wurtzite BeO (P63mc), As migration by the interstitial mechanism, path: the lowest for long-range travel, charge -1 / GGA-PBEsol (remark: a rival form or path lies close; not checked against measurements) / lowest eigenvalue of the saddle-point elastic dipole tensor relative to the orientation-averaged ground state (positive for lattice expansion): -11.7 eV / intermediate principal value of the saddle-point elastic dipole tensor relative to the orientation-averaged ground state (positive = expansive): 0.7 eV / max. principal value of the migration dipole tensor, transition state minus orientational average of the ground state (> 0 for expansion): 14.6 eV
F-terminated α-cristobalite SiO<sub>2</sub>(101) (4.9 F nm⁻²), etch step (*O)3SiF + HF(g) + HF(g) → (*O)2SiF2 + *OH + HF(g) (HF breaking the Si-O back bond, with a second HF as the proton's relay), 1.63 nm² supercell / RPBE//r²SCAN+rVV10 (remark: not checked against measurements) / E(slab with both reactants co-adsorbed) − E(slab) − ΣE(isolated molecules): -0.18 eV / reaction energy from separated reactants to separated products: 0.66 eV / ΔE<sub>r</sub> for the most favorable site identified (isolated reactants → isolated products): -0.03 eV / adsorbed product complex energy with respect to the isolated reactants: 0.51 eV
decomposition of adsorbed MoO<sub>2</sub>(CH<sub>3</sub>)Cl to adsorbed MoO<sub>2</sub>Cl and adsorbed CH<sub>3</sub> on the Mo(111) surface / rev-vdW-DF2 / breaking Mo-C bond distance at the TS: 2.83 angstrom / TS imaginary mode frequency with a frozen slab (absolute value): 153 cm⁻¹ / net adsorbate charge at the transition state from Bader analysis: -2.24 e / ZPE correction to the forward barrier: -0.01 eV
dissociation of adsorbed SiCl<sub>2</sub>N(CH<sub>3</sub>)<sub>2</sub> into adsorbed N(CH<sub>3</sub>)<sub>2</sub> and SiCl<sub>2</sub> on the Si-terminated (112) surface of tetragonal WSi<sub>2</sub> / rev-vdW-DF2 / breaking N-Si bond distance at the TS: 2.56 angstrom / TS imaginary mode frequency with a frozen slab (absolute value): 60 cm⁻¹ / net adsorbate charge at the transition state from Bader analysis: -0.73 e / ZPE correction to the forward barrier: -0.04 eV
θ-Al<sub>2</sub>O<sub>3</sub> (C2/m, no. 12), Al vacancy (V<sub>Al</sub>), ground-state structure at each charge state q / HSE (remark: the supercell may bias an open shell's anisotropy; not checked against measurements) / CTL (-1/-2) referenced to the valence band edge, cell volume changed hydrostatically by -1.5%: 1.871 eV / CTL (-1/-2) referenced to the valence band edge, cell volume changed hydrostatically by +1.5%: 1.832 eV / CTL (-1/-2) referenced to the valence band edge, -2% in-plane biaxial strain on (001): 1.739 eV / CTL (-1/-2) referenced to the valence band edge, +2% in-plane biaxial strain on (001): 1.878 eV / ε(-1/-2) − E<sub>VBM</sub> under [100] uniaxial stress at -1% strain: 1.901 eV / ε(-1/-2) − E<sub>VBM</sub> under [100] uniaxial stress at +1% strain: 1.796 eV
bare Cu(111), reaction Ru(EtCp)2 → C14H17Ru* + H* (by C-H scission; Ru(EtCp)2 = bis(ethylcyclopentadienyl)ruthenium) at a full inhibitor layer of pyrrole (bound by pyrrole → C4H4N* + ½ H2; 4.0 per nm²), 1.48 nm² cell / optB88-vdW//r²SCAN+rVV10 (remark: not checked against measurements; a product has no bond to the surface, and might desorb) / reaction energy from the separated reactants to the adsorbed products: -0.11 eV
Al(CH3O)Cl2 adsorbed on Al-terminated Al3Ta(110) / r²SCAN+rVV10//rev-vdW-DF2 (remark: the same calculation in rev-vdW-DF2 missed its lab check on binding energies) / Gibbs adsorption energy within the harmonic approximation at 200 °C and 10 Pa: -1.64 eV / Gibbs adsorption energy within the harmonic approximation at 300 °C and 10 Pa: -1.36 eV / Gibbs adsorption energy within the harmonic approximation at 400 °C and 10 Pa: -1.09 eV
the gas-phase dissociative ionization e⁻ + Cu(NEtMe) → Cu + NEtMe⁺ (rearranged) + 2 e⁻ / CCSD(T)//ωB97X-D3(BJ) (remark: not checked against measurements) / thermochemical threshold at 0 K: 7.38 eV
isolated neutral S–Ge diatomic system, energies in the center-of-mass system, collision at zero impact parameter, lowest state found / scalar-relativistic CCSD(T) (remark: not checked against measurements) / r<sub>min</sub> at 1000 eV: 0.502 angstrom / r<sub>min</sub> at 3000 eV: 0.3318 angstrom
fluorosilicate glass (SiOF) with 7% F (modelled as Si36F8O68), one N2 molecule, at one cell's lowest site, centred 3.11 Å from the nearest atom of the undisturbed glass, closest contact N to F 3.07 Å / PBE0-D3(BJ) on r²SCAN+rVV10 geometries (remark: not checked against measurements; the glass is a bond-switching model) / insertion energy (from the gas phase, negative when bound): -0.28 eV
hydroxylated m-ZrO<sub>2</sub>(-111), bridging OH coverage 4.5 nm⁻², reaction O-H* + Hf(NMe2)4 → O-Hf(NMe2)3* + HNMe2 (Hf(NMe2)4 = tetrakis(dimethylamido)hafnium) at a full inhibitor layer of acetic acid (bound by AcOH + OH* → C2H3O2* + H2O; 4.5 per nm²), less one molecule per cell,, in-plane cell area 1.33 nm², pressure of the gas 10 Pa / transition-state theory on HSE06-D3(BJ)//r²SCAN+rVV10 (remark: not checked against measurements; from a constrained structure, not a true saddle; with estimated vibrations) / log10 of the back-reaction rate constant in s⁻¹ at 250 °C: 9.8 / log10 γ (γ = reaction probability per collision) at 250 °C: -2.3
wz-AlN with a cation-site Nd concentration of 25%, zero stress, single Al<sub>36</sub>Nd<sub>12</sub>N<sub>48</sub> SQS, lowest-energy unconstrained switching path found, 48 f.u. reversed / GGA-PBEsol (remark: not checked against measurements) / polarization switching barrier: 55.0 meV per formula unit
4H-SiC, Cd dopant on a C site (Cd<sub>C</sub>), substitutional site 2b, coordination number 4 with Si ligands, mean bond length at the site 1.88 Å / r²SCAN with HSE06 band edges (remark: such peaks were too low in GaN) / emission peak energy for radiative electron capture in charge state +2: 1.37 eV
amorphous gallium zinc oxide with an atomic Ga:Zn ratio of 2:1, O atom (bonded to 3 Ga at 1.84 to 1.99 Å), quenched, defect-free, sample ID 1 / r²SCAN (remark: such values missed their lab check; a learned potential made the glass) / ¹⁷O quadrupolar coupling constant C_Q: 6.71 MHz / EFG asymmetry parameter η: 0.33
amorphous In-Ga oxide (In:Ga = 3:1), O atom (bonded to 2 In and 1 Ga at 1.82 to 2.15 Å), defect-free, quenched sample 3 / LAK on r²SCAN geometries (remark: such values missed their lab check; a learned potential made the glass) / ¹⁷O quadrupolar coupling constant C_Q: 4.99 MHz
N occupying the oxygen site in a-InGaZnO<sub>4</sub> cooled from the melt at 3 K/ps, O site originally coordinated by Ga (1.87 Å), Zn (2.06 Å) and In (2.12 Å) / HSE (remark: a learned potential made the glass; not checked against measurements, and a related check on crystals missed; the RPA puts such levels lower in energy; one site in one model) / (+1/-1) defect level below the bottom of the conduction band: 1.07 eV
H at an interstitial site in amorphous Ga-Zn oxide (Ga:Zn = 1:1 at. ratio), 162-atom cell, configuration 1, Fermi energy at the conduction band edge, ½H<sub>2</sub> reference / r²SCAN (remark: a learned potential made the glass; not checked against measurements) / minimum formation energy among the sites for charge +1: -0.62 eV / minimum E<sub>form</sub> over sites (q = -1, non-hydride structures omitted at q = -1): 0.10 eV
V_Ga–3H near the a-Al<sub>2</sub>O<sub>3</sub>/a-InGa<sub>3</sub>Zn<sub>2</sub>O<sub>8</sub> interface, within non-crystalline InGa<sub>3</sub>Zn<sub>2</sub>O<sub>8</sub>, 2.2 Å from interface no. 1 / r²SCAN (remark: one site in one model; includes a wider rearrangement of the stack; not checked against measurements) / binding energy of 3 H relative to free atoms (positive = bound), in charge state +1 before and after: 12.78 eV / binding energy of 3 H relative to free atoms (positive = bound), in charge state 0 before and after: 13.52 eV / E<sub>bind</sub>(3 H) referenced to free atoms, positive for binding, at E<sub>F</sub> = E<sub>V</sub> of a-InGa<sub>3</sub>Zn<sub>2</sub>O<sub>8</sub>: 13.60 eV
hydroxylated wurtzite ZnO(0001), OH_br density = 5.6 nm⁻² (br = bridging), reaction O-H* + WF6 → O-WF5* + HF (first ligand exchange), surface cell area 1.08 nm² / HSE06-D3(BJ)//r²SCAN+rVV10 (remark: r2SCAN+rVV10 missed its lab check on barriers; a higher saddle may lie on the way; a more strongly bound state lies off this path; other bonds change too; the polar slab has an unscreened field) / ΔE‡ (from the adsorbed state): 1.69 eV
H<sub>2</sub>O/Rh(111) adsorption system / RPBE//rev-vdW-DF2 (remark: the same calculation in rev-vdW-DF2 missed its lab check) / binding energy to the surface (negative if bound): -0.08 eV
the aqueous cleavage of the Sc-O bond of ScF2(H2O)-OSc(OH)2(H2O) (a cluster model of Sc2O3) by OH⁻, 3 further explicit waters, etchant at 1 mol/L, hydrolysis / ωB97M-V/SMD//B3LYP-D4 (remark: this method missed its lab check; the metal has fewer neighbors than in many solids, so may react far more easily than its film; the metal may hold too few waters; ωB97M-V's barriers on metals are below measured ones; forms with a further bridge, which can be much lower, were left out) / Gibbs free energy barrier at 25 °C (largest rise from the reactants or any preceding minimum): 55.1 kJ mol⁻¹ / log10(k<sub>Eyring</sub>/s⁻¹) per bond at 25 °C with 1 mol/L etchant: 3.1
TiAlN2 (I41/amd), H trapped at a vacancy of Ti / r²SCAN (remark: not checked against measurements; the lone vacancy reconstructs, with one Al atom moved from its own site to a site of Ti) / log10 of the vacancy-to-host-atom ratio at which half of the hydrogen is trapped at 100 °C: -28.0 / log10 of the vacancy-to-host-atom ratio at which half of the hydrogen is trapped at 400 °C: -15.5 / log10 of the vacancy-to-host-atom ratio at which half of the hydrogen is trapped at 800 °C: -9.7
oxidative addition reaction CuI + NH<sub>3</sub> → CuH(NH<sub>2</sub>)I in the gas phase / ωB97X-D3(BJ) / standard entropy of activation at 298 K (p° = 1 bar) on the triplet surface with respect to infinitely separated reactants: -114.4 J/(mol K) / zero-point vibrational energy (ZPVE) contribution to the enthalpy of activation from the isolated reactants on the triplet surface: -14.5 kJ mol⁻¹
bare W(110), tricarbonyl(cycloheptatriene)molybdenum adsorbed on a full inhibitor layer of (dimethylamino)trimethylsilane (bound by SiMe3(NMe2) → SiC5H14N* + ½ H2; 2.0 per nm²), less one molecule per cell,, 1.48 nm² cell / r²SCAN+rVV10 (remark: the adsorbed molecule has taken so much charge that it has all but reacted) / shortest distance from the molecule's C to the surface's W: 2.04 angstrom / height of the precursor's Mo relative to the undisturbed layer's topmost non-H atom: -2.5 angstrom / net Bader charge of the adsorbed molecule: -3.29 e
hcp Ru(0001) / about 10 Å of melt-quenched W<sub>2</sub>B / hcp Ru(0001) junction, ensemble mean of 3 small samples, stack listed upward from the bottom, close-packed rows parallel / r²SCAN (remark: this method missed its lab check; a learned potential made the glass; the film has reacted with the leads; it has moments that may be an artifact) / W<sub>sep</sub> (rigid) at the weakest rigid cut: 5.32 J/m² / work of separation after relaxation at the weakest rigid cleavage plane: 4.91 J/m²
Mg/O co-doped GaN (4.17% Mg on metal sites, 4.17% O on anion sites) constrained to the flat-layered hexagonal geometry, relaxed lattice parameters and positions (zero stress), one Ga<sub>46</sub>Mg<sub>2</sub>N<sub>46</sub>O<sub>2</sub> SQS, no configurational averaging / r²SCAN (remark: not checked against measurements) / unit-cell dimension a: 3.311 angstrom / c-axis lattice parameter: 4.723 angstrom
gaseous PtO3, name: platinum trioxide / B2GP-PLYP-D3(BJ)//ωB97X-D3(BJ) (remark: this method's mean absolute error is over its lab check's limit; the double hybrid and the other functionals disagree) / adiabatic IP: 11.86 eV
hcp Ru(0001)–O–Ru(0001) junction with 45.6 O atoms per nm², stacking from bottom to top, close-packed rows parallel / r²SCAN (remark: an idealized interface; a lower structure may exist) / Bader net charge per nm² of interface, O: -43.0 e/nm²
amorphous indium zinc oxide with an atomic In:Zn ratio of 1:3, O atom (bonded to 1 In and 3 Zn; to 1 In and 4 Zn without the defect; 2.80 Å from the defect) at an O vacancy holding one H (charge +1; as H on metal; the missing O was bonded to 2 In and 2 Zn; nearest metals Zn at 1.8 Å, In at 2.2 Å, In at 2.4 Å, Zn at 2.6 Å and Zn at 3.0 Å) / HSE06 on r²SCAN geometries (remark: such values missed their lab check; a learned potential made the glass; the sign means little, as η is near 1) / ¹⁷O quadrupolar coupling constant C_Q: -3.81 MHz
gaseous Mo(CO)5(PH3), name: pentacarbonyl(phosphine)molybdenum / B2GP-PLYP-D3(BJ)//ωB97X-D3(BJ) (remark: not checked against measurements) / vertical ionization potential: 8.23 eV / adiabatic IP: 7.99 eV / vertical electron affinity: 0.12 eV
wz-Al<sub>0.67</sub>Sc<sub>0.33</sub>N with a cation-site Ga concentration of 16.7%, (0001)-oriented film at -2% epitaxial strain, biaxial, one Al<sub>24</sub>Sc<sub>16</sub>Ga<sub>8</sub>N<sub>48</sub> special quasirandom structure, uniform switching through the hexagonal layered (h-BN-type) phase / r²SCAN+rVV10 / transition-state cell volume normalised by the number of cation sites: 20.90 Å3 / c/a ratio at the transition state: 1.467 / calculated VBM–CBM gap (at the transition state): 2.09 eV
isolated neutral Sc–Br diatomic system, Sc → Br (at rest), vs. E<sub>lab</sub>, classical scattering on the repulsive part of V(r), lowest state found / scalar-relativistic r²SCAN (remark: not checked against measurements) / cross-section for nuclear stopping at an energy of 156 eV: 297 eV Å² / cross-section for nuclear stopping at an energy of 469 eV: 528 eV Å² / cross-section for nuclear stopping at an energy of 1563 eV: 860 eV Å² / cross-section for nuclear stopping at an energy of 4688 eV: 1270 eV Å²